Calculations on Ru replacing Si at the coincidence-lattice interface between Si-terminated CoSi2(111) and N-terminated TaN(0001) in the WC structure (0.86 nm² of interface per solute atom, surface cell ratio 7:12, relative rotation 10.9°, residual TaN strain -2.2% / -2.2%) with DFT-r2SCAN (remark: this method missed its lab check; an idealized interface, with no sites tried inside the TaN; a lower structure may exist; the clean interface may be only metastable; the conductor would break within itself first; the fracture surfaces are metastable) yield an effect of solute on work of separation, per solute atom, Rice-Wang (positive = cohesion-enhancing, negative = embrittling), CoSi2-side fracture surface carrying the solute of -0.20 eV and a change in Griffith work of interfacial separation due to the solute, per unit area, solute on the CoSi2 free surface after cleavage of -0.04 J m-2.

Calculations on Bi at the coincidence interface of Cu(111) with Ta-terminated rock-salt TaN(111) (one solute atom per 0.72 nm², matched at 13:9 surface cells, rotated by 13.9°, TaN strained by -2.3% and -2.3%) with DFT-r2SCAN (remark: this method missed its lab check; an idealized interface, with no sites tried inside the TaN; the partner has distorted; the conductor would break within itself first) yield an effect of solute on work of separation, per solute atom, Rice-Wang (positive = cohesion-enhancing, negative = embrittling), TaN-side fracture surface carrying the solute of -3.69 eV and a change in Griffith work of interfacial separation due to the solute, per unit area, solute on the TaN free surface after cleavage of -0.82 J m-2.

With DFT-r2SCAN, we obtain for S impurity at the coincidence interface of (111)-oriented Cu and (110)-oriented W (1 solute per 1.11 nm², 10:8 surface unit cell match, twist angle 5.3°, W strain -0.3% and -2.3%) (remark: this method missed its lab check; an idealized interface, with no sites tried inside the W; the conductor would break within itself first) a ΔW_sep per solute atom (Rice-Wang), solute on the W fracture surface, negative for embrittlement of -3.37 eV and a W_sep(segregated) − W_sep(clean), solute on the W free surface of -0.49 J m-2.

Calculations on Mg in fcc Cu at the Σ = 11 symmetric tilt boundary, GB plane (332), rotation axis [1-10] (1 solute atom per 1.20 nm²) with RPBE (remark: only its sign in r2SCAN was checked against measurements) yield an effect of solute on work of separation, per solute atom, Rice-Wang (positive = cohesion-enhancing, negative = embrittling), ground-state solute site on either fracture surface of -0.01 eV.

With DFT-PBEsol, we obtain for Ti occupying Ru sites at the coincidence-lattice interface of RuAl(110) against Si-terminated SiC(111) of the 3C polytype (1.64 nm² of interface per solute atom, surface cell ratio 13:20, relative rotation 16.1°, residual SiC strain 0.8% / -1.3%) (remark: the same calculation in r2SCAN missed its lab check; an idealized interface, with no sites tried inside the SiC; includes a transfer of charge that parted faces wouldn't have) an effect of solute on work of separation, per solute atom, Rice-Wang (positive = cohesion-enhancing, negative = embrittling), SiC-side fracture surface carrying the solute of 0.67 eV.

With DFT-r2SCAN, we obtain for W-site Ni at the symmetric tilt grain boundary with (114) boundary plane and [1-10] tilt axis in C11b WSi2 (1 solute atom per 0.82 nm²) (remark: not checked against measurements) an effect of solute on work of separation, per solute atom, Rice-Wang (positive = cohesion-enhancing, negative = embrittling), ground-state solute site on either fracture surface of -0.60 eV, a W_sep(segregated) − W_sep(clean), solute at the lowest-energy site on either fracture surface of -0.12 J m-2 and a FS segregation energy of the solute from a substitutional site in bulk WSi2, minimum-energy site on either fracture surface (negative = bound) of -2.55 eV.

Calculations on Ti replacing Mo at the (211) twin in C11b-structured MoSi2 (1 solute atom per 0.85 nm²) with DFT-PBEsol (remark: not checked against measurements) yield an effect of solute on work of separation, per solute atom, Rice-Wang (positive = cohesion-enhancing, negative = embrittling), ground-state solute site on either fracture surface of -0.23 eV.

Calculations on B interstitial at the tetragonal-MoSi2(110)/Ru(0001) CSL interface (1 solute per 1.24 nm², 7:19 surface unit cell match, twist angle 4.2°, Ru strain 1.6% and 1.3%) with DFT-PBEsol (remark: the same calculation in r2SCAN missed its lab check; an idealized interface, with no sites tried inside the Ru; the conductor would break within itself first) yield a ΔW_sep per solute atom (Rice-Wang), solute on the Ru fracture surface, negative for embrittlement of -0.47 eV.

Calculations on interstitial boron at the coincidence boundary between Al3Sc(111) and the O-terminated (0001) surface of α-quartz SiO2 (0.87 nm² of interface per solute atom, surface cell ratio 3:4, relative rotation 30°, residual SiO2 strain 1.7% / 1.7%) with DFT-r2SCAN (remark: this method missed its lab check; an idealized interface, with no sites tried inside the SiO2; the partner has distorted; depends on the coverage, as the displaced atoms near their own image; the fracture surfaces are metastable; may depend strongly on the coverage; a lower structure may exist; the conductor would break within itself first; the bare oxygen-rich face may have a lower form) yield an effect of solute on work of separation, per solute atom, Rice-Wang (positive = cohesion-enhancing, negative = embrittling), Al3Sc-side fracture surface carrying the solute of 0.76 eV and a change in Griffith work of interfacial separation due to the solute, per unit area, solute on the Al3Sc free surface after cleavage of 0.14 J m-2.